- Ti<sub>6</sub>Ni<sub>16</sub>Ge<sub>7</sub> [Fm-3m]: r2SCAN density of states N(E) averaged over approximately E<sub>F</sub> ± 0.4 eV 0.644 states/eV per atom